DFT results

## zinc-blende GaAs (space group F-43m), interstitial S, in the lowest form on its migration path
DFT-PBEsol results
remark: the same calculation in r2SCAN missed its lab check
relaxation volume of the defect with charge 0: 22.0 Å^3

## β-Ga<sub>2</sub>O<sub>3</sub>, native Ga interstitial neighboring a S atom occupying an O lattice site, lowest-energy configuration for each charge state
DFT-r2SCAN results
remark: not checked against measurements
ΔV<sub>rel</sub> (q = +1, E<sub>F</sub> = E<sub>V</sub>): 32.9 Å^3
relaxation volume in charge state +1 with the Fermi level at the conduction band minimum: 40.2 Å^3
dΔE_f/dε for (001) in-plane biaxial strain (positive in tension), q = +1, ε<sub>F</sub> = 0 at the VBM: -404 meV/%
rate of change of formation energy with axial tensile strain, stress applied along [100] only, charge +1, electron chemical potential at the valence band maximum: -73 meV/%

## alpha-quartz SiO<sub>2</sub> (space group P3<sub>2</sub>21), Ge atom occupying a Si lattice site neighboring a F atom occupying an O lattice site, lowest-energy configuration for each charge state
DFT-HSE06 results
remark: not checked against measurements
relaxation volume of the defect with charge 0: 22.3 Å^3

## CoSi<sub>2</sub> (space group Fm-3m), He at a vacancy trap on the Co sublattice, He coordinated by 8 Si and 5 Co
DFT-r2SCAN results
remark: rough, from a coarse k-mesh
Ω<sub>rel</sub>: 0.7 Å^3

## wurtzite AlN (space group P63mc), Be on Al's site next to Be on Al's site, in its lowest form at each charge
DD-r²SCAN results
remark: not checked against measurements
ΔV<sub>rel</sub> (q = -1, E<sub>F</sub> = E<sub>V</sub>): -5.6 Å^3
relaxation volume in charge state -1 with the Fermi level at the conduction band minimum: -12.6 Å^3
dΔE_f/dε for (001) in-plane biaxial strain (positive in tension), q = -1, ε<sub>F</sub> = 0 at the VBM: 60 meV/%
lowest slope of formation energy vs. tensile strain among defect orientations, uniaxial stress along [100], charge -1, Fermi level at the valence band maximum: 21 meV/%
max ∂E<sub>form</sub>/∂ε for [100] uniaxial stress, tension positive, maximum taken over orientations, charge state q = -1, ε<sub>F</sub> = VBM: 22 meV/%

## m-HfO<sub>2</sub>, Sr atom occupying a Hf lattice site neighboring a S atom occupying an O lattice site, lowest-energy configuration for each charge state
DFT-HSE06 results
remark: not checked against measurements
ΔV<sub>rel</sub> (q = -2, E<sub>F</sub> = E<sub>V</sub>): 16.6 Å^3
relaxation volume in charge state -2 with the Fermi level at the conduction band minimum: 16.5 Å^3
dΔE_f/dε for (001) in-plane biaxial strain (positive in tension), q = -2, ε<sub>F</sub> = 0 at the VBM: -583 meV/%
rate of change of formation energy with axial tensile strain, stress applied along [100] only, charge -2, electron chemical potential at the valence band maximum: -156 meV/%

## wurtzite GaN, Be interstitial neighboring a B atom occupying a Ga lattice site, lowest-energy configuration for each charge state
DFT-r2SCAN results
remark: not checked against measurements
ΔV<sub>rel</sub> (q = +2, E<sub>F</sub> = E<sub>V</sub>): -1.2 Å^3
relaxation volume in charge state +2 with the Fermi level at the conduction band minimum: 10.2 Å^3
dΔE_f/dε for (001) in-plane biaxial strain (positive in tension), q = +2, ε<sub>F</sub> = 0 at the VBM: -69 meV/%
lowest slope of formation energy vs. tensile strain among defect orientations, uniaxial stress along [100], charge +2, Fermi level at the valence band maximum: -51 meV/%
max ∂E<sub>form</sub>/∂ε for [100] uniaxial stress, tension positive, maximum taken over orientations, charge state q = +2, ε<sub>F</sub> = VBM: 32 meV/%

## bixbyite In2O3 (space group Ia-3), Hf on In's site next to interstitial O, in its lowest form at each charge
DFT-HSE06 results
remark: not checked against measurements
ΔV<sub>rel</sub> (q = +1, E<sub>F</sub> = E<sub>V</sub>): 6.7 Å^3
relaxation volume in charge state +1 with the Fermi level at the conduction band minimum: 12.6 Å^3
min. slope of formation energy vs. (001) biaxial tensile strain across orientational variants of the defect, q = +1, E<sub>F</sub> = VBM: -92 meV/%
biaxial strain coefficient of the defect formation energy ((001) plane, tensile positive), highest value over all orientations, charge state +1, Fermi energy at the valence-band edge: -45 meV/%
lowest slope of formation energy vs. tensile strain among defect orientations, uniaxial stress along [110], charge +1, Fermi level at the valence band maximum: -53 meV/%
max ∂E<sub>form</sub>/∂ε for [110] uniaxial stress, tension positive, maximum taken over orientations, charge state q = +1, ε<sub>F</sub> = VBM: -5 meV/%

## 4H-SiC, O interstitial neighboring a Ga atom occupying a Si lattice site, lowest-energy configuration for each charge state
DFT-r2SCAN results
remark: not checked against measurements
ΔV<sub>rel</sub> (q = +1, E<sub>F</sub> = E<sub>V</sub>): 14.1 Å^3
relaxation volume in charge state +1 with the Fermi level at the conduction band minimum: 14.5 Å^3
dΔE_f/dε for (001) in-plane biaxial strain (positive in tension), q = +1, ε<sub>F</sub> = 0 at the VBM: -322 meV/%
lowest slope of formation energy vs. tensile strain among defect orientations, uniaxial stress along [100], charge +1, Fermi level at the valence band maximum: -144 meV/%
max ∂E<sub>form</sub>/∂ε for [100] uniaxial stress, tension positive, maximum taken over orientations, charge state q = +1, ε<sub>F</sub> = VBM: -99 meV/%

## monoclinic ZrO2 (space group P21/c), C on O's site next to Sr on Zr's site, in its lowest form at each charge
DD-r²SCAN results
remark: not checked against measurements
relaxation volume of the defect with charge 0: 12.9 Å^3
slope of the defect formation energy versus biaxial strain in the (001) plane (tensile positive) for charge state 0: -133 meV/%
dE_f/dε (uniaxial stress ∥ [100], tensile ε > 0, q = 0): -59 meV/%

## zircon-type HfSiO<sub>4</sub>, O vacancy neighboring an Y atom occupying a Hf lattice site, lowest-energy configuration for each charge state
DD-r²SCAN results
remark: not checked against measurements
ΔV<sub>rel</sub> (q = +1, E<sub>F</sub> = E<sub>V</sub>): 7.9 Å^3
relaxation volume in charge state +1 with the Fermi level at the conduction band minimum: 11.8 Å^3
dΔE_f/dε for (001) in-plane biaxial strain (positive in tension), q = +1, ε<sub>F</sub> = 0 at the VBM: -138 meV/%
lowest slope of formation energy vs. tensile strain among defect orientations, uniaxial stress along [100], charge +1, Fermi level at the valence band maximum: -119 meV/%
max ∂E<sub>form</sub>/∂ε for [100] uniaxial stress, tension positive, maximum taken over orientations, charge state q = +1, ε<sub>F</sub> = VBM: -12 meV/%

## ordered Hf<sub>0.5</sub>Zr<sub>0.5</sub>O<sub>2</sub> (space group Pc), W atom occupying a Hf lattice site neighboring a Si atom occupying a Hf lattice site, ordered alloy, ground-state structure in each charge state
DFT-HSE06 results
remark: energies and stresses disagree on it; not checked against measurements
ΔV<sub>rel</sub> (q = +2, E<sub>F</sub> = E<sub>V</sub>): -4.4 Å^3
relaxation volume in charge state +2 with the Fermi level at the conduction band minimum: -0.9 Å^3

## alpha-Al<sub>2</sub>O<sub>3</sub>, H interstitial neighboring a Zn atom occupying an Al lattice site, lowest-energy configuration for each charge state
DD-r²SCAN results
remark: not checked against measurements
relaxation volume of the defect with charge 0: 7.1 Å^3
slope of the defect formation energy versus biaxial strain in the (001) plane (tensile positive) for charge state 0: -210 meV/%
minimum ∂E<sub>form</sub>/∂ε over orientations, uniaxial tension along [100] with lateral relaxation, charge state 0: -114 meV/%
maximum ∂E<sub>form</sub>/∂ε over orientations, uniaxial tension along [100] with lateral relaxation, charge state 0: -50 meV/%